Calculated properties

| Crystal | Symmetry | Method | Result |
|---|---|---|---|
| Ge2OSr2Y2 | #139 | r2SCAN | mean Bader basin volume (Sr) 21.9 Å³; mean Bader basin volume (Y) 15.7 Å³; mean Bader basin volume (Ge) 44.4 Å³; mean Bader basin volume (O) 14.3 Å³ |
| BiO6VZn2 | #2 | r2SCAN | mean Bader basin volume (Bi) 18.1 Å³; mean Bader basin volume (Zn) 10.1 Å³; mean Bader basin volume (V) 7.5 Å³; mean Bader basin volume (O) 14.0 Å³ |
| CMn3 | #182 | r2SCAN | mean Bader basin volume (Mn) 12.1 Å³; mean Bader basin volume (C) 10.5 Å³ |
| AsIr2SiSr | #107 | r2SCAN | mean Bader basin volume (Sr) 17.1 Å³; mean Bader basin volume (Ir) 21.6 Å³; mean Bader basin volume (Si) 12.8 Å³; mean Bader basin volume (As) 19.5 Å³ |
| Cs3Cu2F7 | #139 | r2SCAN+U | mean Bader basin volume (Cs) 31.4 Å³; mean Bader basin volume (Cu) 9.1 Å³; mean Bader basin volume (F) 13.5 Å³ |
| NaLaRu2O8 | P1 | r2SCAN | mean Bader basin volume (Na) 8.5 Å³; mean Bader basin volume (La) 17.9 Å³; mean Bader basin volume (Ru) 10.7 Å³; mean Bader basin volume (O) 14.0 Å³ |
| Na6O(AsO4)Cl | F-43m | r2SCAN | mean Bader basin volume (Na) 9.7 Å³; mean Bader basin volume (As) 8.0 Å³; mean Bader basin volume (O) 20.6 Å³; mean Bader basin volume (Cl) 44.3 Å³ |
| AgNiSb6 | #12 | r2SCAN+rVV10 | mean Bader basin volume (Ni) 14.4 Å³; mean Bader basin volume (Ag) 20.8 Å³; mean Bader basin volume (Sb) 29.0 Å³ |
| Sc5Pd3 | P63/mcm | r2SCAN | mean Bader basin volume (Sc) 13.1 Å³; mean Bader basin volume (Pd) 29.8 Å³ |
| C7Sc4 | #14 | r2SCAN | mean Bader basin volume (Sc) 9.6 Å³; mean Bader basin volume (C) 13.1 Å³ |
| InTe2Y | #10 | r2SCAN+rVV10 | mean Bader basin volume (Y) 16.5 Å³; mean Bader basin volume (In) 30.8 Å³; mean Bader basin volume (Te) 44.9 Å³ |
| inverse perovskite H3LiSr | #221 | r2SCAN | mean Bader basin volume (Li) 3.1 Å³; mean Bader basin volume (Sr) 18.3 Å³; mean Bader basin volume (H) 11.1 Å³ |
| ordered Ta0.5Nb0.5Mo | #123 | r2SCAN | mean Bader basin volume (Ta) 15.6 Å³; mean Bader basin volume (Nb) 15.0 Å³; mean Bader basin volume (Mo) 18.0 Å³ |
| C13H13F3O2 | P-1 | r2SCAN+rVV10 | mean Bader basin volume (C) 8.7 Å³; mean Bader basin volume (H) 6.1 Å³; mean Bader basin volume (O) 16.2 Å³; mean Bader basin volume (F) 15.1 Å³ |
| La5Sb3 | #193 | r2SCAN+rVV10 | mean Bader basin volume (La) 27.7 Å³; mean Bader basin volume (Sb) 39.8 Å³ |
| BaLaLiO6Te | #216 | r2SCAN | mean Bader basin volume (Li) 2.9 Å³; mean Bader basin volume (Ba) 20.3 Å³; mean Bader basin volume (La) 19.1 Å³; mean Bader basin volume (Te) 8.0 Å³; mean Bader basin volume (O) 13.0 Å³ |
| Ag2F8RuSr | #10 | r2SCAN | mean Bader basin volume (Ag) 19.7 Å³; mean Bader basin volume (Sr) 17.2 Å³; mean Bader basin volume (Ru) 10.7 Å³; mean Bader basin volume (F) 13.6 Å³ |
| F5OV2 | #7 | r2SCAN+U | mean Bader basin volume (V) 7.3 Å³; mean Bader basin volume (O) 14.9 Å³; mean Bader basin volume (F) 14.0 Å³ |
| Cu3GaSe4 | I-42m | r2SCAN | mean Bader basin volume (Cu) 14.5 Å³; mean Bader basin volume (Ga) 14.7 Å³; mean Bader basin volume (Se) 27.4 Å³ |
| W2Cr3Fe | R-3m | r2SCAN | mean Bader basin volume (W) 16.6 Å³; mean Bader basin volume (Cr) 10.7 Å³; mean Bader basin volume (Fe) 11.6 Å³ |
| In2SnSiP4 | Fmm2 | r2SCAN | mean Bader basin volume (In) 20.9 Å³; mean Bader basin volume (Sn) 24.8 Å³; mean Bader basin volume (Si) 9.4 Å³; mean Bader basin volume (P) 28.2 Å³ |
| MnBe2 | P63/mmc | r2SCAN | mean Bader basin volume (Mn) 13.1 Å³; mean Bader basin volume (Be) 3.9 Å³ |
| AuF5Pb | #15 | r2SCAN+rVV10 | mean Bader basin volume (Pb) 22.2 Å³; mean Bader basin volume (Au) 16.4 Å³; mean Bader basin volume (F) 15.2 Å³ |
| C3H4BrCdN3S | #14 | r2SCAN+rVV10 | mean Bader basin volume (Cd) 17.9 Å³; mean Bader basin volume (C) 8.4 Å³; mean Bader basin volume (N) 12.3 Å³; mean Bader basin volume (H) 6.3 Å³; mean Bader basin volume (S) 27.8 Å³; mean Bader basin volume (Br) 42.2 Å³ |
| V6PdPt | Pm-3 | r2SCAN | mean Bader basin volume (V) 11.2 Å³; mean Bader basin volume (Pd) 20.2 Å³; mean Bader basin volume (Pt) 22.6 Å³ |
| Sc3MoAl8 | R3m | r2SCAN | mean Bader basin volume (Sc) 12.2 Å³; mean Bader basin volume (Mo) 23.0 Å³; mean Bader basin volume (Al) 18.0 Å³ |
| C18H14N2O2 | #2 | r2SCAN+rVV10 | mean Bader basin volume (C) 10.2 Å³; mean Bader basin volume (H) 6.1 Å³; mean Bader basin volume (O) 15.5 Å³; mean Bader basin volume (N) 12.2 Å³ |
| Y5Ir3 | P4/ncc | r2SCAN | mean Bader basin volume (Y) 16.6 Å³; mean Bader basin volume (Ir) 35.3 Å³ |
| Eu3Al2P4 | C2/c | r2SCAN | mean Bader basin volume (Eu) 20.9 Å³; mean Bader basin volume (Al) 6.5 Å³; mean Bader basin volume (P) 34.1 Å³ |
| Cu3Ga4RuY2 | #115 | r2SCAN | mean Bader basin volume (Y) 15.7 Å³; mean Bader basin volume (Ru) 20.8 Å³; mean Bader basin volume (Cu) 16.4 Å³; mean Bader basin volume (Ga) 17.0 Å³ |
| ordered Ba0.7Ca0.3 | #38 | r2SCAN | mean Bader basin volume (Ba) 56.1 Å³; mean Bader basin volume (Ca) 65.4 Å³ |
| RbH2SBr | Pmma | r2SCAN+rVV10 | mean Bader basin volume (Rb) 29.1 Å³; mean Bader basin volume (H) 6.4 Å³; mean Bader basin volume (S) 33.8 Å³; mean Bader basin volume (Br) 43.4 Å³ |